DFT results

Within r2SCAN on HSE06 geometries, a defect pair of platinum at a substitutional site and arsenic at a substitutional site in Si-I (charge 0, spin 1/2, about Cs symmetry, nucleus: Pt with 3 Si at 2.31 to 2.33 Å and 1 As at 2.43 Å, part of the defect and with the most spin) (remark: transition-metal guests' couplings missed their lab check; the orbital term is left out, and may be large; in a test radical the isotropic part was over 25% off the all-electron value) is found to have an axial ¹⁹⁵Pt hyperfine coupling b (A∥ = a + 2b) of 269 MHz.